Calculations on a vertical heterostructure of bottom WS2 (AbA), middle MoS2 (BcB) and top WS2 (CaC) monolayers (registry given bottom first, anions in caps, strained to a shared lattice constant a) with optB86b-vdW (remark: not checked against measurements) yield a lattice constant of 3.166 Å, an interlayer binding energy (per interface) of 25.13 meV/Å², an electrostatic potential step (vacuum above minus below) of -116.5 mV and an out-of-plane 2D polarization (positive upward) of -1.032 pC/m.
Calculations on a Ga atom (bonded to 4 O; 2.71 Å from the defect) at an O vacancy (charge +2; the missing O was bonded to 3 Ga; nearest metals Ga at 1.7 Å, Ga at 2.1 Å, Ga at 2.7 Å, Ga at 2.7 Å and In at 3.3 Å) in amorphous InGaZnO4 generated with a cooling rate of 3 K/ps with r2SCAN meta-GGA (remark: such values missed their lab check; a learned potential made the glass; includes a lasting rearrangement of the glass) yield a quadrupole coupling C_Q of ⁷¹Ga of 20.0 MHz and a field-gradient asymmetry η of 0.68.